## gas-phase dissociative electron attachment e⁻ + Hf(MeCp)(NMe2)3 → Hf(MeCp)(NMe2)2⁻ + NMe2
B2GP-PLYP-D3(BJ)//ωB97X-D3(BJ) results
remark: not checked against measurements
thermochemical threshold energy at 0 K: 3.86 eV

## gas-phase dissociative ionization e⁻ + TaEtCl → TaEt⁺ (rearranged) + Cl + 2 e⁻
ωB97M-V//ωB97X-D3(BJ) results
remark: not checked against measurements; a ground state's spin is unsure
thermochemical threshold energy at 0 K: 11.90 eV

## gas-phase dissociative ionization e⁻ + W(NMe2) → W⁺ + NMe2 + 2 e⁻
B2GP-PLYP-D3(BJ)//ωB97X-D3(BJ) results
remark: not checked against measurements
thermochemical threshold energy at 0 K: 11.29 eV

## gas-phase dissociative electron attachment e⁻ + GeMeEt → GeMe⁻ + C2H5
r2SCAN-D4//ωB97X-D3(BJ) results
remark: not checked against measurements
thermochemical threshold energy at 0 K: 1.37 eV